TiB2 (P6/mmm) (AlB2-type structure, in tension along [10-10], other stresses relaxed) was studied in r2SCAN, where its transverse strain along [-12-10] at 1% tensile strain equals -0.1 %, its transverse strain along [-12-10] at 2.5% tensile strain equals -0.2 %, its transverse strain along [-12-10] at 5% tensile strain equals -0.3 %, its transverse strain along [-12-10] at 7.5% tensile strain equals -0.4 %, its transverse strain along [-12-10] at 10% tensile strain equals -0.6 % and its transverse strain along [-12-10] at 12.5% tensile strain equals -0.7 %. An ordered alloy with tungsten at a site fraction x = 1/16 on the molybdenum sublattice of molybdenum (Mo) (Im-3m, No. 229) (neutral Mo15W supercell, space group Pm-3m, uniaxial tension along [100], transverse stresses relaxed) was studied in r2SCAN, where its transverse strain along [010] at 1% tensile strain equals -0.2 %, its transverse strain along [010] at 2.5% tensile strain equals -0.6 %, its transverse strain along [010] at 5% tensile strain equals -1.2 %, its transverse strain along [010] at 7.5% tensile strain equals -1.8 %, its transverse strain along [010] at 10% tensile strain equals -2.4 % and its transverse strain along [010] at 12.5% tensile strain equals -3.2 %. boron monoarsenide (BAs) (F-43m, No. 216) (under [111] uniaxial compressive stress) was studied in r2SCAN, where its [1-10] lateral strain at a longitudinal compressive strain of 23.1% equals 5.7 %, its [1-10] lateral strain at a longitudinal compressive strain of 23.6% equals 6.1 %, its [1-10] lateral strain at a longitudinal compressive strain of 24% equals 6.5 %, its [1-10] lateral strain at a longitudinal compressive strain of 24.5% equals 6.9 %, its [1-10] lateral strain at a longitudinal compressive strain of 25% equals 7.4 % and its [1-10] lateral strain at a longitudinal compressive strain of 26% equals 9.0 %. Within r2SCAN, carborundum (SiC) (F-43m, No. 216) (under [111] uniaxial compressive stress) is found to have a [1-10] lateral strain at a longitudinal compressive strain of 12% of 1.7 %, a [1-10] lateral strain at a longitudinal compressive strain of 14% of 2.1 %, a [1-10] lateral strain at a longitudinal compressive strain of 16% of 2.7 %, a [1-10] lateral strain at a longitudinal compressive strain of 18% of 3.3 %, a [1-10] lateral strain at a longitudinal compressive strain of 20% of 3.9 % and a [1-10] lateral strain at a longitudinal compressive strain of 22% of 4.6 %. Within r2SCAN, an ordered alloy with O on 1 of 16 Ge sites in Ge (Fd-3m) (neutral Ge15O cell of symmetry Imm2, in tension along [111], other stresses relaxed) (remark: the cell distorts with no load, and only one orientation of that was followed) is found to have a transverse strain along [01-1] at 1% tensile strain of -0.1 %, a transverse strain along [01-1] at 2.5% tensile strain of -0.3 %, a transverse strain along [01-1] at 5% tensile strain of -0.6 %, a transverse strain along [01-1] at 7.5% tensile strain of -0.8 %, a transverse strain along [01-1] at 10% tensile strain of -0.9 % and a transverse strain along [01-1] at 12.5% tensile strain of -1.2 %. An ordered alloy with silver at a site fraction x = 1/16 on the tungsten sublattice of wolfram (W) (Im-3m, No. 229) (neutral W15Ag supercell, space group Pm-3m, uniaxial tension along [100], transverse stresses relaxed) was studied in r2SCAN, where its transverse strain along [010] at 15% tensile strain equals -4.9 %, its transverse strain along [010] at 16.3% tensile strain equals -5.4 %, its transverse strain along [010] at 17.5% tensile strain equals -5.8 %, its transverse strain along [010] at 18.1% tensile strain equals -6.1 %, its transverse strain along [010] at 18.8% tensile strain equals -6.5 % and its transverse strain along [010] at 20% tensile strain equals -7.1 %. indium monophosphide (InP) (P63mc, No. 186) (hexagonal wurtzite, tensile loading parallel to [2-1-10], cell otherwise free to deform) was studied in r2SCAN, where its transverse strain along [0001] at 1% tensile strain equals -0.2 %, its transverse strain along [0001] at 2.5% tensile strain equals -0.4 %, its transverse strain along [0001] at 5% tensile strain equals -0.9 %, its transverse strain along [0001] at 7.5% tensile strain equals -1.3 %, its transverse strain along [0001] at 10% tensile strain equals -1.9 % and its transverse strain along [0001] at 12.5% tensile strain equals -2.4 %. dinickel silicide (Ni2Si) (Pnma, No. 62) (isostructural with Co2Si, axes chosen so that b < a < c, pulled parallel to [001], only the axial stress nonzero) was studied in r2SCAN, where its lateral strain normal to both the tensile axis and [100] at 15% elongation equals -5.1 %, its lateral strain normal to both the tensile axis and [100] at 17.5% elongation equals -6.2 %, its lateral strain normal to both the tensile axis and [100] at 18.3% elongation equals -6.5 %, its lateral strain normal to both the tensile axis and [100] at 18.8% elongation equals -7.1 % and its lateral strain normal to both the tensile axis and [100] at 19.1% elongation equals -7.5 %. elemental ruthenium (Ru) (Fm-3m, No. 225) (under uniaxial tension along [221], all other stress components relaxed) was studied in r2SCAN (remark: past the first instability in r2SCAN), where its transverse strain along [1-10] at 5% tensile strain equals -0.2 %, its transverse strain along [1-10] at 7.5% tensile strain equals -0.3 %, its transverse strain along [1-10] at 10% tensile strain equals -0.6 %, its transverse strain along [1-10] at 12.5% tensile strain equals -0.7 %, its transverse strain along [1-10] at 15% tensile strain equals -0.8 % and its transverse strain along [1-10] at 16.2% tensile strain equals -0.9 %. scandium(III) nitride (ScN) (Fm-3m, No. 225) (under uniaxial tension along [100], all other stress components relaxed) was studied in r2SCAN (remark: past the first instability in r2SCAN), where its lateral strain normal to both the tensile axis and [010] at 5% elongation equals -0.9 %, its lateral strain normal to both the tensile axis and [010] at 7.5% elongation equals -1.3 %, its lateral strain normal to both the tensile axis and [010] at 10% elongation equals -1.7 %, its lateral strain normal to both the tensile axis and [010] at 12.5% elongation equals -2.0 %, its lateral strain normal to both the tensile axis and [010] at 15% elongation equals -2.3 % and its lateral strain normal to both the tensile axis and [010] at 17.5% elongation equals -2.5 %. cerium(IV) oxide (CeO2) (Fm-3m, No. 225) (fluorite structure, uniaxial tension along [100], all other stress components relaxed) was studied in r2SCAN (remark: run without spin, though a magnetic state lies lower at the highest stress), where its transverse strain along [010] at 1% tensile strain equals -0.2 %, its transverse strain along [010] at 2.5% tensile strain equals -0.6 % and its transverse strain along [010] at 5% tensile strain equals -1.1 %. Within r2SCAN, disilicon dinitride oxide (Si2N2O) (Cmc21, No. 36) (sinoite-type, axes ordered c < b < a, [010] uniaxial tension, transverse and shear stresses relaxed) is found to have a lateral strain normal to both the tensile axis and [100] at 30% elongation of -7.0 %, a lateral strain normal to both the tensile axis and [100] at 31.2% elongation of -7.5 %, a lateral strain normal to both the tensile axis and [100] at 31.9% elongation of -7.5 % and a lateral strain normal to both the tensile axis and [100] at 32.5% elongation of -8.1 %. NbAl3 (I4/mmm) (D022 structure, under a constant hydrostatic pressure of 8 GPa, in tension along [100], other stresses relaxed, stress and strain counted from the hydrostatic state) was studied in r2SCAN (remark: past the first instability in r2SCAN), where its transverse strain along [010] at 15% tensile strain equals -6.0 %, its transverse strain along [010] at 16.2% tensile strain equals -7.3 % and its transverse strain along [010] at 17.5% tensile strain equals -17.7 %. Sb2Te3 (R-3m) (tetradymite structure, in tension along [10-10], other stresses relaxed) was studied in r2SCAN+rVV10 (remark: past the first instability in r2SCAN+rVV10), where its lateral strain normal to both the tensile axis and [-12-10] at 7.5% elongation equals -3.9 %, its lateral strain normal to both the tensile axis and [-12-10] at 10% elongation equals -5.6 %, its lateral strain normal to both the tensile axis and [-12-10] at 11.2% elongation equals -6.4 %, its lateral strain normal to both the tensile axis and [-12-10] at 12.5% elongation equals -7.3 %, its lateral strain normal to both the tensile axis and [-12-10] at 15% elongation equals -9.0 % and its lateral strain normal to both the tensile axis and [-12-10] at 17.5% elongation equals -10.7 %. nickel monoaluminide (NiAl) (Pm-3m, No. 221) (relaxed [100] tensile loading at a fixed hydrostatic pressure of −2 GPa, stress and strain measured from equilibrium at that pressure) was studied in r2SCAN, where its transverse strain along [010] at 1% tensile strain equals -0.4 %, its transverse strain along [010] at 2.5% tensile strain equals -1.0 %, its transverse strain along [010] at 5% tensile strain equals -1.9 %, its transverse strain along [010] at 7.5% tensile strain equals -2.8 %, its transverse strain along [010] at 10% tensile strain equals -3.7 % and its transverse strain along [010] at 12.5% tensile strain equals -4.6 %. Within r2SCAN, an ordered alloy with antimony at a site fraction x = 1/8 on the arsenic sublattice of gallium monoarsenide (GaAs) (F-43m, No. 216) (charge-neutral Ga8As7Sb cell with F-43m symmetry, under [111] uniaxial tensile stress, remaining stresses zero) is found to have a transverse strain along [1-10] at 15% tensile strain of -1.4 %, a transverse strain along [1-10] at 16.2% tensile strain of -1.4 % and a transverse strain along [1-10] at 17.5% tensile strain of -1.4 %. Within r2SCAN, BP (F-43m) (in tension along [100], other stresses relaxed) is found to have a lateral strain normal to both the tensile axis and [010] at 15% elongation of -1.3 %, a lateral strain normal to both the tensile axis and [010] at 17.5% elongation of -1.2 %, a lateral strain normal to both the tensile axis and [010] at 20% elongation of -1.2 %, a lateral strain normal to both the tensile axis and [010] at 22.5% elongation of -1.0 %, a lateral strain normal to both the tensile axis and [010] at 25% elongation of -0.8 % and a lateral strain normal to both the tensile axis and [010] at 27.5% elongation of -0.6 %. elemental phosphorus (P) (Cmce, No. 64) (black phosphorus structure, a < c < b, uniaxial tension along [001], other stresses relaxed) was studied in r2SCAN+rVV10, where its transverse strain along [100] at 30% tensile strain equals -2.3 % and its transverse strain along [100] at 32.5% tensile strain equals -2.3 %. Within r2SCAN, an ordered alloy with Ta on 1 of 16 Cu sites in Cu (Fm-3m) (neutral Cu15Ta cell of symmetry Im-3m, in tension along [110], other stresses relaxed) is found to have a lateral strain normal to both the tensile axis and [001] at 1% elongation of 0.2 %, a lateral strain normal to both the tensile axis and [001] at 2.5% elongation of 0.5 %, a lateral strain normal to both the tensile axis and [001] at 5% elongation of 1.3 %, a lateral strain normal to both the tensile axis and [001] at 6.2% elongation of 1.8 % and a lateral strain normal to both the tensile axis and [001] at 7.5% elongation of 2.5 %. Within r2SCAN, NbN (Fm-3m) (under a constant hydrostatic pressure of 4 GPa, in tension along [111], other stresses relaxed, stress and strain counted from the hydrostatic state) (remark: in r2SCAN the structure is unstable, or nearly so, even before it's strained) is found to have a lateral strain normal to both the tensile axis and [1-10] at 60% elongation of -9.8 %. Within r2SCAN, scandium trialuminide (Al3Sc) (Pm-3m, No. 221) (L12 structure, P = 4 GPa held constant, [100] uniaxial tension, other stresses relaxed, stress and strain zeroed at the hydrostatic state) (remark: past the first instability in r2SCAN) is found to have a lateral strain normal to both the tensile axis and [010] at 15% elongation of -2.3 %, a lateral strain normal to both the tensile axis and [010] at 17.5% elongation of -2.6 %, a lateral strain normal to both the tensile axis and [010] at 20% elongation of -2.9 %, a lateral strain normal to both the tensile axis and [010] at 22.5% elongation of -3.0 %, a lateral strain normal to both the tensile axis and [010] at 25% elongation of -3.3 % and a lateral strain normal to both the tensile axis and [010] at 27.5% elongation of -3.5 %. silicon(IV) oxide (SiO2) (P41212, No. 92) (α-cristobalite, uniaxial tension along [100], other stresses relaxed) was studied in r2SCAN, where its lateral strain normal to both the tensile axis and [010] at 17.5% elongation equals -5.9 %, its lateral strain normal to both the tensile axis and [010] at 20% elongation equals -7.9 %, its lateral strain normal to both the tensile axis and [010] at 22.5% elongation equals -9.9 %, its lateral strain normal to both the tensile axis and [010] at 25% elongation equals -11.9 %, its lateral strain normal to both the tensile axis and [010] at 27.5% elongation equals -13.8 % and its lateral strain normal to both the tensile axis and [010] at 30% elongation equals -15.7 %. Within r2SCAN+rVV10, boron nitride (BN) (P63/mmc, No. 194) (layered hexagonal structure, uniaxial tension along [2-1-10], other stresses relaxed) (remark: past the first instability in r2SCAN+rVV10) is found to have a lateral strain normal to both the tensile axis and [0001] at 25% elongation of -3.7 %, a lateral strain normal to both the tensile axis and [0001] at 27.5% elongation of -3.9 %, a lateral strain normal to both the tensile axis and [0001] at 30% elongation of -4.1 %, a lateral strain normal to both the tensile axis and [0001] at 32.5% elongation of -4.2 %, a lateral strain normal to both the tensile axis and [0001] at 35% elongation of -4.4 % and a lateral strain normal to both the tensile axis and [0001] at 37.5% elongation of -4.5 %. CdS (F-43m) (in tension along [100], other stresses relaxed) was studied in r2SCAN (remark: past the first instability in r2SCAN), where its lateral strain normal to both the tensile axis and [010] at 40% elongation equals -11.5 %, its lateral strain normal to both the tensile axis and [010] at 42.5% elongation equals -11.8 %, its lateral strain normal to both the tensile axis and [010] at 45% elongation equals -12.1 %, its lateral strain normal to both the tensile axis and [010] at 47.5% elongation equals -12.4 %, its lateral strain normal to both the tensile axis and [010] at 50% elongation equals -12.9 % and its lateral strain normal to both the tensile axis and [010] at 52.5% elongation equals -13.6 %.